Task: estimate the HSE06 on r2SCAN geometries result for an O atom (bonded to 1 Ga and 2 Zn; 3.44 Å from the defect) at an O vacancy holding two H (charge +2; as one H on metal and a hydroxyl; the missing O was bonded to 2 In and 1 Ga; nearest metals Ga at 1.9 Å, In at 2.0 Å, In at 2.3 Å, Ga at 3.3 Å and Zn at 3.6 Å) in InGaZnO4 (amorphous, quench rate = 3 K/ps) (remark: such values missed their lab check; a learned potential made the glass).
Answer: electric quadrupole coupling constant C_Q of the O-17 nucleus -3.83 MHz